Crystal, Symmetry, Case, Theory, Remark, Result
Be3 Co1 Mo2, "P6_3/mmc, No. 194", -, r2SCAN meta-GGA, -, bulk modulus 213 GPa
Cl6 Mn2 Tl1, "P-31m, No. 162", -, r2SCAN+U+rVV10, -, density 3.92 g/cm³; energy above competing phases 49 meV/atom; states at Fermi level 0.09 per eV per atom
Hf2CuGe4, Cmcm, (150) surface, r2SCAN meta-GGA, -, work function 4.59 eV
Al1 Ge1 O3, "P-31m, No. 162", -, "a photodiode's simulation (drift-diffusion, with HSE06's gap and AMSET on r2SCAN's bands)", -, photodiode bandwidth 8.75 GHz; bandwidth-efficiency product 8.75 GHz; saturation current density 560.9 A/cm²; quantum efficiency at 193 nm 100 %
Bi3 Sc4 Se1, "Cmmm, No. 65", -, r2SCAN+rVV10, -, volume 25.1 Å³/atom
Li1 Mo2 O8 Sm1, "P2/c, No. 13", -, HSE06 hybrid DFT, -, energy of formation -2.40 eV/atom
MgZnS2, P-4m2, -, "PBEsol, with the gap widened to HSE06's", -, electronic permittivity with the gap widened to HSE06's 4.4; static permittivity with the gap widened to HSE06's 7.4
La3Pd7Ge4, Immm, -, r2SCAN meta-GGA, -, redness a* less yellowness b* 0.5
(001) Fe6 Rh1 Si1 surface, "P4/mmm, No. 123", -, r2SCAN meta-GGA, -, surface energy 2.15 J/m2
NiTeO4, P21/c, -, HSE06 hybrid DFT, without scattering by spins, lattice thermal conductivity along a at 300 K by the Boltzmann equation in HSE06 14.98 W/(m K); lattice thermal conductivity along b at 300 K by the Boltzmann equation in HSE06 16.88 W/(m K); lattice thermal conductivity along c at 300 K by the Boltzmann equation in HSE06 24.70 W/(m K); mean lattice thermal conductivity with one isotope of each element at 300 K by the Boltzmann equation in HSE06 19.97 W/(m K); lattice thermal conductivity in its best direction at 300 K by the Boltzmann equation in HSE06 26.54 W/(m K)
As1 In4 P3, "Amm2, No. 38", -, HSE06 hybrid DFT, -, computed least direct gap 1.11 eV
BaPd2O4, I41/a, -, r2SCAN meta-GGA, -, density 6.72 g/cm³; energy above competing phases 75 meV/atom; cohesive energy 4.35 eV/atom; states at Fermi level 0.46 per eV per atom
CsBr3, Pnma, -, HSE06 hybrid DFT, -, computed least direct gap 3.39 eV
O7 Se1 Te2, "Pmn2_1, No. 31", -, HSE06 hybrid DFT, -, computed least direct gap 4.62 eV; computed band gap with spin-orbit coupling 4.42 eV
Hg4 Se1 Te3, "Pmn2_1, No. 31", -, r2SCAN+rVV10, -, volume 33.3 Å³/atom
Hg1 Mg1 Se2, "I-42d, No. 122", -, HSEsol, without LO-TO splitting, top optical phonon 293 cm-1
As1 Sc2 Se1, "I4_1/amd, No. 141", -, r2SCAN meta-GGA, -, volume 20.4 Å³/atom
dolomite-type SrSn(BO3)2, -, -, Boltzmann equation in r2SCAN, -, "share of the lattice thermal conductivity that is tunnelling between modes at 300 K by the Boltzmann equation in r2SCAN 3.05 %; ratio of the best direction's lattice thermal conductivity to the worst's at 300 K by the Boltzmann equation in r2SCAN 1.56; lattice thermal conductivity in its worst direction at 300 K by the Boltzmann equation in r2SCAN 5.59 W/(m K); mean width of the phonons, as a share of their frequency, in r2SCAN at 300 K 1.4 %; mean lattice thermal conductivity at 300 K by the Boltzmann equation in r2SCAN 7.67 W/(m K)"
Ga2 Mg1 N4 Si1, "I-42m, No. 121", -, Boltzmann equation in r2SCAN, -, "share of the lattice thermal conductivity that is tunnelling between modes at 300 K by the Boltzmann equation in r2SCAN 0.16 %; ratio of the best direction's lattice thermal conductivity to the worst's at 300 K by the Boltzmann equation in r2SCAN 1.10; lattice thermal conductivity in its worst direction at 300 K by the Boltzmann equation in r2SCAN 80.92 W/(m K); mean width of the phonons, as a share of their frequency, at 300 K by the Boltzmann equation in r2SCAN 0.37 %; mean lattice thermal conductivity in r2SCAN at 300 K 86.3 W/(m K)"
Ir1 Sb1 Te1, "P2_13, No. 198", -, HSE06 hybrid DFT, -, computed least direct gap 1.61 eV; computed band gap with spin-orbit coupling 1.22 eV
Lu5 Sb1 Te5, "C2/m, No. 12", -, anisotropic Eliashberg theory in PBEsol, -, superconducting temperature by anisotropic Eliashberg theory 0.0 K
C2 O6 Ti1, "Pa-3, No. 205", "temperature: 300, grain: 20", r2SCAN meta-GGA, -, lattice thermal conductivity along c at 300 K by the Boltzmann equation in r2SCAN 1.27 W/(m K)
Ag1 Cu1 Si1 Te4 Zn1, "I-4, No. 82", -, HSE06+D3, -, volume 27.0 Å³/atom
Li2 Se3 Sn2, "R-3m, No. 166", -, r2SCAN+rVV10, -, bulk modulus 47 GPa